HfMoS3Te (P3m1), at 4 GPa
functional: HSE06+D3(BJ)
density of states within about 0.2 eV of the Fermi level: 0.514 states/eV per atom

Ti2Ru2C3 (C2/m)
functional: HISS
density of states within about 0.2 eV of the Fermi level: 0.364 states/eV per atom

L12 Ag3In, under uniaxial strain of +1% in the [111] direction, other dimensions fixed
functional: LAK
density of states within about 0.2 eV of the Fermi level: 0.318 states/eV per atom
mean Fermi velocity: 12.18 10⁵ m/s

Ta4TiW5 (P4/mmm)
functional: r2SCAN+SOC
density of states within about 0.2 eV of the Fermi level: 0.924 states/eV per atom